The (110) face of D03 triiron aluminide was studied in r²SCAN, where its r²SCAN adsorption energy of H equals -0.77 eV, its r²SCAN adsorption energy of S equals -2.51 eV and its r2SCAN-calculated ΔΔE_ads(H − S) equals 1.73 eV.
Within r2SCAN+U, the yttrium cobalt oxide Y3CoO6 (Cmc2_1, #36) is found to have a largest atomic magnetic moment of 2.79 μB, a spontaneous magnetization of 0.35 T and an energy by which FM order is favored over the best competing order of 1 meV per magnetic atom.